Crystal & Symmetry & Theory & Result \\
\hline
Rb3La2SmTe6 & C2/m & r²SCAN+rVV10 & electron mass parallel to the b-axis 0.51 m_0; m$_{e}$*[100] 0.52 m_0; effective electron mass along c* 0.70 m_0 \\
Er(IO3)3·2H2O & P-1 & r²SCAN+rVV10 & effective mass m$_{n}$* for electrons 13° away from [10−1] 1.4 m_0; effective mass m$_{n}$* for electrons 9° away from [101] 6.2 m_0; conduction-band effective mass 10° off the ac-plane normal 7.7 m_0 \\